Calculated properties

crystal & space group & system & functional & remark & result \\
\hline
WC & P-6m2 & Ti on W's site, rich limits set by the pure elements or spontaneous vacancies, ignoring other compounds & PBEsol on r²SCAN geometries & not checked against measurements; may not be converged with the cell's size & dissolution energy of Ti from bulk Ti (W-rich) 0.16 eV; dissolution energy of Ti from bulk Ti (C-rich) -0.33 eV \\
TaSi$_{2}$ & P6$_{2}$22 & vanadium at the Ta position & PBEsol on r²SCAN geometries & not checked against measurements & V impurity formation energy, referenced to bulk V and bulk Ta 0.19 eV \\
one extra W atom in 7% F fluorosilicate glass (SiOF) & - & charge +3, Fermi level at mid-gap, mean over cells' lowest sites & PBEsol on r²SCAN geometries & not checked against measurements; the glass is a bond-switching model & solution energy referenced to bulk W 10.30 eV; solution energy relative to a free tungsten atom 1.15 eV \\
NiSi$_{2}$ & Fm-3m & Cu at the Si position & optB86b-vdW on r²SCAN geometries & not checked against measurements & Cu impurity formation energy, referenced to bulk Cu and bulk Si -0.37 eV \\
Ta$_{2}$AlC & P6$_{3}$/mmc & Sb at the Ta position & RPBE on r²SCAN geometries & not checked against measurements & Sb impurity formation energy, referenced to bulk Sb and bulk Ta 4.44 eV \\
Ti_i in Si-rich a-SiN:H with 13 at.% H & - & charge +4, Fermi level at mid-gap, mean over cells' lowest sites & HSE06 on r²SCAN geometries & not checked against measurements; the glass is a bond-switching model; charge or spin leaves the guest in some cells; an electronic state is unsure; the guest binds to a flaw of the glass in some cells & solution energy relative to a free titanium atom 1.57 eV \\
Ti2AlN & P63/mmc & C trapped at a vacancy of N, C next to 6 Ti, including the vacancy's formation, C taken from CH4 with release of H2, removed N referred to the pure element & PBEsol on rescaled r²SCAN geometries & not checked against measurements & solution energy without ZPE correction 3.25 eV; E$_{sol}$ incl. r2SCAN ZPE 2.72 eV \\
excess Au atom in non-crystalline SiO$_{2}$ & - & charge +2, Fermi level at mid-gap, mean over cells' lowest sites & r²SCAN+rVV10 on r²SCAN geometries & not checked against measurements; a learned potential made the glass & solution energy referenced to bulk Au 6.80 eV; solution energy relative to a free gold atom 2.98 eV \\
Ta$_{5}$N$_{6}$ & P6$_{3}$/mcm & Ag at the N position & r2SCAN & not checked against measurements; the ideal crystal is unstable in this method & heat of solution of silver (references: bulk Ag, N$_{2}$) 5.14 eV \\
amorphous TiSi2O6 & - & one HCl molecule, at one cell's lowest site, centred 2.75 Å from the nearest atom of the undisturbed glass, closest contact H to O 1.65 Å & r²SCAN+rVV10 & not checked against measurements; a learned potential made the glass; bonds of the glass change; for the intact gas, which may also react with the glass & gas insertion energy E$_{ins}$ (w.r.t. the free gas, negative for binding) -0.53 eV; ZPE term in the dissolution energy 0.06 eV \\
TiSi & Pnma & bromine trapped by the titanium vacancy, Br next to 4 Si and 4 Ti, host Si displaced off the lattice sites, including the vacancy's formation, Br taken from Br2 gas, removed Ti referred to the pure element & r²SCAN+rVV10 on rescaled r²SCAN geometries & not checked against measurements & solution energy without ZPE correction 5.11 eV; E$_{sol}$ incl. r2SCAN ZPE 5.13 eV \\
RuSi & Pm-3m & I at an interstitial site, most stable site, I takes a site of Si and pushes that atom out, I next to 8 Ru and 7 Si, host Si displaced off the lattice sites, I taken from I2 gas & r2SCAN & not checked against measurements; the small cell strains the interstitial, raising its energy & solution energy without ZPE correction 12.48 eV; E$_{sol}$ (with ZPE) 12.51 eV \\
excess Ir atom in non-crystalline Al$_{2}$SiO$_{5}$ & - & charge 0, mean over cells' lowest sites & PBEsol on r²SCAN geometries & not checked against measurements; a learned potential made the glass & solution energy referenced to bulk Ir 4.15 eV; solution energy relative to a free iridium atom -4.23 eV \\
excess Cr atom in non-crystalline InGaZnO$_{4}$ & - & charge +4, Fermi level at mid-gap, mean over cells' lowest sites & HSE06 on r²SCAN geometries & not checked against measurements; a learned potential made the glass & solution energy relative to a free chromium atom -7.41 eV \\
HfC & Fm-3m & Cd at the Hf position, rich limits set by the pure elements or spontaneous vacancies, ignoring other compounds & RPBE on r²SCAN geometries & not checked against measurements & dissolution energy of Cd from bulk Cd (Hf-rich) 6.19 eV; dissolution energy of Cd from bulk Cd (C-rich) 5.07 eV \\
excess Ru atom in non-crystalline Y$_{2}$O$_{3}$ & - & charge +4, Fermi level at mid-gap, mean over cells' lowest sites & HSE06 on r²SCAN geometries & not checked against measurements; a learned potential made the glass; the glass settled further in some cells & solution energy relative to a free ruthenium atom -2.21 eV \\